We ran r²SCAN on HSE06 geometries on Au replacing Si in β-SiC (3C polytype, charge 0, spin 3/2, about Td symmetry, nucleus: Si with 4 C at 1.85 to 1.89 Å, 3.12 Å from the atom with the most spin, mean of 12 alike) (remark: the isotropic part lacks core polarization) and found that its isotropic hyperfine constant a(²⁹Si) is 3.62 MHz and its anisotropic part b of the silicon-29 hyperfine interaction (where A∥ = a + 2b) is -0.24 MHz.
When Hf on Si's site next to interstitial Na in α-quartz SiO2 (space group P3221) (net spin 0 μB at charge +1 and 1 μB at charge 0) is calculated with DD-r²SCAN (remark: one charge is never the lowest (negative U)), the generalised configuration coordinate offset ΔQ between the +1 and 0 charge states is 4.82 amu^½ Å and the max. atomic displacement, +1/0 is 0.41 Å.
We ran DD-PBE0 on HSE06 geometries on Te on Si's site next to Zn on Si's site in diamond cubic Si (space group Fd-3m) (charge +1, spin 1/2, about Cs symmetry, nucleus: Te with 3 Si at 2.58 to 2.59 Å and 1 Zn at 2.69 Å, part of the defect, 3.94 Å from the atom with the most spin) (remark: probably depends on the cell's size; the isotropic part lacks core polarization) and found that its isotropic ¹²⁵Te hyperfine coupling a is 36.4 MHz and its anisotropic ¹²⁵Te hyperfine constant b (A∥ = a + 2b) is -6.46 MHz.
We ran hybrid DFT (HSE06) on Mn on Ba's site in tetragonal BaTiO3 (space group P4mm) (with the pure elements as reservoirs) (remark: the perfect host is probably unstable at 0 K; a hybrid suits this metal reservoir poorly; not checked against measurements) and found that its formation energy with the Fermi level at midgap is 2.40 eV, its lowest-formation-energy charge state at midgap is 1 e, its energy of formation for net charge +1 with the electron chemical potential at the VBM is 0.73 eV, its energy of formation for net charge 0 with the electron chemical potential at the VBM is 2.96 eV and its energy of formation for net charge -1 with the electron chemical potential at the VBM is 6.24 eV.
When an O atom (bonded to 1 In and 3 Zn; 3.04 Å from the defect) at an O vacancy (charge +2; the missing O was bonded to 2 In and 2 Zn; nearest metals In at 2.4 Å, In at 2.5 Å, Zn at 2.6 Å, Zn at 2.6 Å and Zn at 3.4 Å) in amorphous indium-zinc oxide (1:5 In:Zn) is calculated with DFT (r2SCAN) (remark: such values missed their lab check; a learned potential made the glass), the ¹⁷O quadrupolar coupling constant C_Q is 1.72 MHz and the EFG asymmetry parameter η is 0.70.
We ran DFT (r2SCAN) on a free-standing [110] nanowire (d = 0.45 nm) of cubic OsAl (space group Pm-3m) (wire stoichiometry Al3Os2, 5 atoms in the 1D unit cell) (remark: partly reconstructed from the ideal cut; magnetic here, unlike the bulk, perhaps spuriously) and found that its density of states at the Fermi level is 0.170 states/(eV atom).
We ran optB86b-vdW on an antiparallel bilayer of MgBr2 on GaSe in AbbA BaC stacking (sites lettered from the bottom, anions in capitals, strained to a common lattice) (remark: not checked against measurements; sensitive to the choice of valence shells) and found that its perpendicular distance between facing atomic planes of neighbouring layers is 3.297 Å.
We ran transition-state theory on r²SCAN+rVV10 on the reaction SiH4 → SiH3* + H* (dissociative adsorption) on bare Au(111) surface (in-plane supercell area 1.16 nm²) (remark: this method missed its lab check on barriers) and found that its log10 of the rate coefficient in s⁻¹ for crossing the barrier out of the adsorbed state at 300 °C is 8.9 and its log10 of the rate coefficient in s⁻¹ for crossing the barrier out of the adsorbed state at 400 °C is 9.3.